First-principles data

Q: What does DFT (r2SCAN) give for CsMo6Se7 (R-3)?
A: The density is 6.09 g/cc, the signed distance to the hull of all other phases (positive above) is 8 meV per atom, the energy of cohesion is 4.48 eV atom⁻¹ and the electronic density of states at the Fermi level N(EF) is 0.38 per eV per atom.
Experimentally, CsMo6Se7 (R-3) has a density of 6.33 g/cm³ (X-ray density from lattice parameters).

Task: estimate the DFT (r2SCAN) result for HfZr2O (Pnna).
Answer: density 8.79 g/cc, signed distance to the hull of all other phases (positive above) 21 meV per atom, energy of cohesion 6.63 eV atom⁻¹ and electronic density of states at the Fermi level N(EF) 0.42 per eV per atom

Task: estimate the DFT (r2SCAN) result for Ca2PtGe3 (P6/mmm).
Answer: density 6.25 g/cc, signed distance to the hull of all other phases (positive above) -36 meV per atom, energy of cohesion 4.40 eV atom⁻¹ and electronic density of states at the Fermi level N(EF) 0.23 per eV per atom

Task: estimate the DFT (r2SCAN) result for MoCu4Si3 (P4/mmm).
Answer: density 6.81 g/cc, signed distance to the hull of all other phases (positive above) 301 meV per atom, energy of cohesion 4.33 eV atom⁻¹ and electronic density of states at the Fermi level N(EF) 0.35 per eV per atom

Task: estimate the DFT (r2SCAN) result for Ca5Pd6Ge6 (Im-3m).
Answer: density 6.27 g/cc, signed distance to the hull of all other phases (positive above) -23 meV per atom, energy of cohesion 4.26 eV atom⁻¹ and electronic density of states at the Fermi level N(EF) 0.30 per eV per atom

Task: estimate the r²SCAN+U result for Mg3Fe4V6O24 (P-1).
Answer: density 3.55 g/cc and signed distance to the hull of all other phases (positive above) 2 meV per atom

Q: What does r²SCAN+U+rVV10 give for Ga2Mo3O12 (Pbcn)?
A: The density is 3.89 g/cc and the signed distance to the hull of all other phases (positive above) is 29 meV per atom.

Q: What does DFT (r2SCAN) give for Cu2CdSnSe3S (Cm)?
A: The density is 5.51 g/cc, the signed distance to the hull of all other phases (positive above) is 13 meV per atom and the energy of cohesion is 3.30 eV atom⁻¹.

Task: estimate the r²SCAN+rVV10 result for Ag2HgSiTe4 (I-4).
Answer: density 6.39 g/cc and energy of cohesion 2.84 eV atom⁻¹

Task: estimate the r²SCAN+rVV10 result for KScP4O12 (C2/c).
Answer: density 3.10 g/cc, signed distance to the hull of all other phases (positive above) 20 meV per atom and energy of cohesion 5.61 eV atom⁻¹

Q: What does r²SCAN+U give for MgGaCrO4 (P4122)?
A: The density is 4.93 g/cc and the signed distance to the hull of all other phases (positive above) is -10 meV per atom.

Q: What does DFT (r2SCAN) give for Ca2AlO4 (I4/mmm)?
A: The density is 3.55 g/cc, the signed distance to the hull of all other phases (positive above) is 83 meV per atom, the energy of cohesion is 5.69 eV atom⁻¹ and the electronic density of states at the Fermi level N(EF) is 0.39 per eV per atom.

Q: What does DFT (r2SCAN) give for ThAgSn2 (P4/mmm)?
A: The density is 9.48 g/cc, the signed distance to the hull of all other phases (positive above) is 76 meV per atom, the energy of cohesion is 4.19 eV atom⁻¹ and the electronic density of states at the Fermi level N(EF) is 0.56 per eV per atom.

Q: What does DFT (r2SCAN) give for Pd6Ag3As (C2/m) (no spin)?
A: The density is 10.92 g/cc, the energy of cohesion is 3.77 eV atom⁻¹ and the electronic density of states at the Fermi level N(EF) is 0.398 per eV per atom.

Q: What does DFT-PBEsol give for Ag2BiCuSe4 (I-4)?
A: The density is 6.49 g/cc, the signed distance to the hull of all other phases (positive above) is 97 meV per atom and the electronic density of states at the Fermi level N(EF) is 0.55 per eV per atom.

Task: estimate the DFT (r2SCAN) result for LaIrCu (Pnma).
Answer: density 11.05 g/cc, signed distance to the hull of all other phases (positive above) 106 meV per atom, energy of cohesion 5.43 eV atom⁻¹ and electronic density of states at the Fermi level N(EF) 0.35 per eV per atom